At the LDA level, ZnY [Pm-3m] (on the lattice of MgY) shows an average DOS within approximately ±0.2 eV of the Fermi level of 1.174 states/eV per atom and a Fermi velocity averaged over the Fermi surface of 3.120 10⁵ m/s.
According to r2SCAN+D3(BJ), Ta$_2$Se [P4/nmm, No. 129] (+3% (001) biaxial strain) has an average DOS within approximately ±0.2 eV of the Fermi level of 0.503 states/eV per atom, a strain energy of 36.08 meV per atom and a mean in-plane stress σ$_∥$ (positive = tensile) of 10.09 GPa.
According to SCAN, Y$_2$AgGa [Amm2, No. 38] has an average DOS within approximately ±0.2 eV of the Fermi level of 0.747 states/eV per atom and a Fermi velocity averaged over the Fermi surface of 3.268 10⁵ m/s.
According to SCAN+rVV10, Mn$_5$Al$_2$ [C2/m, No. 12] (at 6 gigapascals) has an average DOS within approximately ±0.2 eV of the Fermi level of 0.805 states/eV per atom.
At the BEEF-vdW level, Mo3S2Se4 [P-3m1] shows an average DOS within approximately ±0.2 eV of the Fermi level of 0.449 states/eV per atom.
According to r2SCAN+SOC, Pd$_4$AuSn [C2/m, No. 12] (+1.5% uniaxial strain parallel to [001]) has an average DOS within approximately ±0.2 eV of the Fermi level of 0.379 states/eV per atom, a strain energy of 0.986 meV per atom and a uniaxial stress (tension positive) of 1.257 GPa.
According to r2SCAN-L, PtPd$_2$Al [P4/mmm, No. 123] (using the PtPd$_2$In cell parameters) has an average DOS within approximately ±0.2 eV of the Fermi level of 0.854 states/eV per atom and a Fermi velocity averaged over the Fermi surface of 3.445 10⁵ m/s.
At the AM05 level, hexagonal Co$_3$N (-2.25% (11$\bar{2}$0) biaxial strain, out-of-plane dimension fixed) shows an average DOS within approximately ±0.2 eV of the Fermi level of 1.213 states/eV per atom, a spin polarisation in the vicinity of the Fermi level of -34.71 % and a highest spin magnetic moment among all atomic sites of 0.739 μ_B.